Computed values

1. Co diffusion along the Σ17 (410)[001] symmetric tilt grain boundary in fcc Cu: DFT (PBEsol) (remark: the same calculation in r2SCAN missed its lab check) Em of the substitutional Co–Cu vacancy pair along [001] 0.84 eV, Em of the substitutional Co–Cu vacancy pair along [1-40] 0.93 eV, Em(Co_i) along [001], interstitial or interstitialcy 0.31 eV
2. bare tetragonal SrTiO3(001), SrO-ended, recoil ejection of O from the surface, kick along the outward normal to the O atom, which has 1 O-Ti and 4 O-Sr bonds to the surface and is outermost, 1.21 nm² cell at 0 K, one trajectory after a recoil of 10.05 eV: r2SCAN molecular dynamics (remark: the fragment may still share charge with the slab where its flight was stopped) maximum force opposing ejection of the O atom 3.14 eV/Å, displacement of O along the outward surface normal at the maximum restoring force 1.25 Å, polar emission angle as the O comes clear of the surface 0 °, lateral kinetic energy of the O atom as it clears the surface 0.00 eV, slab kinetic energy at the moment of O escape 0.77 eV, Δr_max of the slab atoms as the ejected O comes clear 0.38 Å
3. amorphous InGaZnO4 with 6.9 OH per nm², band of the C-N stretch of NH bonded to C and Si (mixed with the rock of CH3 bonded to C; Si-N stretch of NH bonded to C and Si; one mode per cell) at the reacting site before the step O-SiH2(NHtBu)* + H2O → O-SiH2(OH)* + tBuNH2 (earlier: SiH2(NHtBu)2 binds at O-H and loses NHtBu as tBuNH2), 1.2 nm² cell: r2SCAN+rVV10 (remark: such values missed their lab check in r2SCAN+rVV10; one small patch, and a learned potential made the glass) harmonic frequency 1012 cm^-1
4. reaction Sc(MeCp)3(g) + 1/3 Si3H8(g) → ScSi(s) + 3 cyclo[C(CH2)CHCHCHCH](g) + 17/6 H2(g): CCSD(T) with measured sublimation enthalpies and rev-vdW-DF2's formation energy of the solid 298 K reaction enthalpy 5.17 eV
5. the reaction ZrCp2Cl2* + SiI3* → ZrCp2Cl* + SiClI3* on Si-terminated ZrSi2(021) (axes c < a < b): optB88-vdW//rev-vdW-DF2 (remark: the same calculation in rev-vdW-DF2 missed its lab check; close to its periodic image, so may depend on the cell's size; only an estimate, as no saddle converged; the top lies below the separated reactants or products) reaction barrier referenced to the separately adsorbed reactants 0.58 eV
6. gas-phase ion-pair formation e⁻ + Ti(NH2)(NMe2) → Ti(NH2)⁻ + NMe2⁺ (rearranged) + e⁻: ωB97M-V//ωB97X-D3(BJ) (remark: not checked against measurements; a structure keeps a stray imaginary mode) thermochemical reaction threshold ΔE(0 K) 8.50 eV
7. diffusion of the pair of substitutional Ru and a vacancy on Ni sites along the Σ3 (111)[1-10] symmetric tilt grain boundary in CsCl-type NiAl: RPBE (remark: not checked against measurements; a lower path may exist) activation energy for migration along [1-10] 2.73 eV, activation energy for migration along [11-2] 2.73 eV, excess migration barrier over bulk for the easiest direction -0.41 eV, migration barrier in the easiest direction minus the bulk's, plus the segregation energy -0.67 eV
8. H3PO4-facilitated water attack on cluster-modeled SiGe (GeH3-SiH3) with Ge-Si bond rupture in an aqueous medium, explicit solvation by 3 extra waters, 1 molar etchant, direct channel, not via an adduct: PBE0-D3(BJ)/SMD//B3LYP-D4 (remark: this method missed its lab check; ωB97M-V's barriers for Ge and SiGe are far above those from measured etch rates) maximum Gibbs energy rise from the reactants or any minimum to a later transition state at 25 °C 185.2 kJ/mol, per-bond log10 TST rate (rate in s⁻¹) for 1 M etchant at T = 25 °C -19.6
9. non-crystalline Al2SiO5, reaction Al-O + NH3 → Al-NH2 + H-O of one molecule with one Al-O bond, for one 1.7 Å Al–O bond chosen for its low-energy transition state, attacked Al coordinated by 4 O, leaving O by 2 Al, Al–O–Al angle 126°: r2SCAN on r2SCAN+rVV10 geometries (remark: the same calculation in r2SCAN+rVV10 missed its lab check on reaction energies; a learned potential made the glass; other bonds change too; the search is unsure in glasses with a metal; the attacked bond doesn't fully break) product-state energy with the free molecule plus empty glass as the zero of energy (negative = more stable) -0.67 eV
10. amorphous In-Ga-O with In:Ga = 2:1, O atom (bonded to 2 In and 1 Ga at 1.84 to 2.57 Å), quenched, defect-free, sample ID 8: r2SCAN with semicore states (remark: such values missed their lab check; a learned potential made the glass) ¹⁷O QCC (C_Q) 4.44 MHz
11. monoclinic ZrO2 (space group P21/c), C on O's site, on the O site with 4 Zr neighbours at a mean 2.21 Å, net spin 1 μB at charge +1 and 0 μB at charge 0, in a metastable form at charge +1: DFT (r2SCAN) (remark: one charge is never the lowest (negative U); such energies were too low in their lab check) vertical emission energy for radiative electron capture at charge state +1 0.96 eV, optical ionization energy (vertical) for electron detrapping from charge 0 3.16 eV
12. Ti3SiC2 (space group P6_3/mmc, hexagonal), Cr_{Ti} center, most stable of the symmetry-inequivalent sites: DFT (r2SCAN) Bader charge on Cr 1.04 e, Cr site moment, m(Cr) 1.93 μ_B, trace of the relaxation volume tensor -3.8 Å³, minimum Cr-C distance 2.05 Å, minimum Cr-Si distance 2.61 Å
13. CuCl2(001), reaction Cu(NMe2)* + Cl* + HNMe2(g) → Cu(NMe2)2* + HCl(g) at a top Cu atom (originally bonded to 4 Cl), 1.67 nm² cell: rev-vdW-DF2//r2SCAN+rVV10 (remark: not checked against measurements; a lower magnetic state may exist; a state may be metastable; another spin state is close in energy; its electronic state is in doubt) reaction energy of the ligand uptake step 0.67 eV
14. gas-phase protolysis Rh(EtCp)(chd) + HCl → Rh(chd)Cl + EtCpH, EtCpH: 1-ethylcyclopentadiene, chd: 1,3-cyclohexadiene: ωB97M-V//ωB97X-D3(BJ) (remark: this method missed its lab check on transition metals' reaction enthalpies) molar reaction enthalpy ΔrH at T = 298 K 92.6 kJ/mol, ΔG_rxn (100 °C, 1 bar) 72.0 kJ/mol, ΔG_rxn (200 °C, 1 bar) 66.7 kJ/mol, ΔG_rxn (300 °C, 1 bar) 61.7 kJ/mol, ΔG_rxn (400 °C, 1 bar) 56.8 kJ/mol
15. single Ge atom adsorbed on monolayer hexagonal BN: transition-state theory on rev-vdW-DF2 with r2SCAN+rVV10's prefactor (remark: the same calculation in r2SCAN+rVV10 missed its lab check on barriers) k_hop per path along the easiest direction (T = 25 °C) 2.2e+07 s⁻¹, k_hop per path along the easiest direction (T = 100 °C) 2.7e+08 s⁻¹, k_hop per path along the easiest direction (T = 250 °C) 4.7e+09 s⁻¹, k_hop per path along the easiest direction (T = 400 °C) 2.3e+10 s⁻¹
16. Nb-for-Ta substitution in amorphous Ir45Ta55, site-averaged: RPBE on r2SCAN geometries (remark: not checked against measurements; a learned potential made the glass; only 2 sites gave a value; sites were chosen for an easy hop of the host's atom) energy gained on bringing a Ta vacancy from far away to a neighbouring site 0.05 eV, Em into a neighbouring V_Ta 0.44 eV
17. amorphous In-Zn-O with In:Zn = 1:2, O atom (neighbours Zn at 1.96 Å (which has 4 O), Zn at 1.99 Å (4 O), In at 2.20 Å (5 O), In at 2.26 Å (6 O)), non-defective cell, melt-quench realization 2, spectrum broadened by 1 eV, photon energies calibrated using the experimental ZnO peak: LAK with a full core hole on r2SCAN geometries (remark: not checked against measurements; a learned potential made the glass) O K-edge absorption cross section at the 1st of 3 peaks 0.94 Mb, σ_peak (O K-edge, 2nd of 3 peaks) 0.54 Mb, O K-edge absorption cross section at the 3rd of 3 peaks 0.40 Mb
18. near-interface Si dangling bond with one Ge and two Si back-bonds under HfO2/SiO2 on Si-strained Si0.75Ge0.25(001), 0.4 Å into the Si0.75Ge0.25 from interface 1, the upper (001) face of Si0.75Ge0.25 against SiO2, total charge 0, reaction: Si• + HCl → Si-Cl + H: DFT (r2SCAN) (remark: one path at one site in one model; the released atom ends up bonded, not free; an end point may not be fully relaxed; not checked against measurements) forward activation energy 1.24 eV
19. Si(110) surface with all other sites capped by H, band of the antisymmetric deformation of GeH3 bonded to Ge (2 modes per cell) at the reacting site after the step GeH4(g) → GeH3* + H* (at two bonded surface atoms (bare Ge and bare Ge)), in-plane cell area of 1.3 nm²: r2SCAN+rVV10 (remark: not checked against measurements; the product may have lower forms) out-of-plane IR intensity per cell 2.7 km/mol
20. AlAs, migration of the In_{Al}–Vac_{Al} pair, path: the lowest for long-range travel, charge -3: DFT (r2SCAN) (remark: not checked against measurements) migration barrier 1.93 eV
21. Ru2Al3 (space group I4/mmm), Mn migration by the vacancy mechanism, on Al's site, paired with a vacancy of Al: DFT (r2SCAN) (remark: not checked against measurements; an upper bound; activation energies built on it missed their lab check) migration barrier within the (001) plane 0.89 eV, Em (3D), upper bound 3.54 eV, E_saddle,max (solute hops) − E_min (solute–vacancy pair) 0.52 eV
22. 2H-phase MoS2 (P63/mmc) with 4.17% Fe-for-Mo substitution (dopant concentration 7.7×10²⁰ cm⁻³), bulk layered, fixed cell of the undoped crystal (r2SCAN+rVV10), periodic neutral dopants, C2v site, SOC excluded: r2SCAN on r2SCAN+rVV10 geometries (remark: not checked against measurements; another form is close in energy, and other methods may prefer it) minority-spin energy shift of the lowest split CBM component (doped minus undoped) -0.189 eV, minority-spin CB edge spectral weight in the lowest split component 23 %, shift of the second-lowest minority-spin CBM-derived level upon doping 0.025 eV, spectral weight of the next-to-lowest minority-spin level formed by the splitting of the bottom of the conduction band 58 %, doping-induced shift of the third-lowest level into which the conduction band edge splits, minority spin 0.258 eV, spectral weight of level 3 (third-lowest in energy) of the split conduction band edge, minority spin 14 %
23. ScF3(100) at its fivefold site, ligand transfer F* + SnCl4 → Cl* + SnFCl3, which hands Cl to a top Sc atom (originally bonded to 5 F), surface area of 1.62 nm² per cell: rev-vdW-DF2//r2SCAN+rVV10 (remark: not checked against measurements) adsorption energy before reaction (negative if bound) -1.17 eV, reaction energy from the separated reactants to the separated products 0.46 eV
24. CH3CH(CH2)OH* → CH3C(CH2)OH* + H* on W(110): harmonic transition-state theory on optB88-vdW//rev-vdW-DF2 (remark: the same calculation in rev-vdW-DF2 missed its lab check on barriers) lg(k_fwd/s⁻¹) at 200 °C 9.7, lg(k_fwd/s⁻¹) at 300 °C 10.1, lg(k_fwd/s⁻¹) at 400 °C 10.4, 300 °C reverse rate constant per site at unit coverages, log10(k/s⁻¹) 4.5